Q: What does r²SCAN give for Ca1 Cu5 Sc4 (P4/mmm)?
A: The mean Bader charge (Ca) is 1.26 e, the mean Bader charge (Sc) is 1.49 e and the mean Bader charge (Cu) is -1.44 e.

Task: estimate the r²SCAN result for Cd4 F12 Na3 (Im-3).
Answer: mean Bader charge (Na) 0.91 e, mean Bader charge (Cd) 1.56 e and mean Bader charge (F) -0.75 e

Task: estimate the r2SCAN+rVV10 result for Y3BiSb2 (P-3m1).
Answer: mean Bader charge (Y) 1.73 e, mean Bader charge (Bi) -1.67 e and mean Bader charge (Sb) -1.76 e

Task: estimate the r²SCAN result for Au4In3Sb (Pmm2).
Answer: mean Bader charge (Au) -0.70 e, mean Bader charge (In) 0.77 e and mean Bader charge (Sb) 0.50 e